DFT results

We ran r2SCAN on Mg3In2Ge3 (space group Pnma) and found that its formation enthalpy is -0.06 eV/atom.
We ran rev-vdW-DF2 on SiAs2Se4 (space group Cm) and found that its formation enthalpy is -0.09 eV/atom.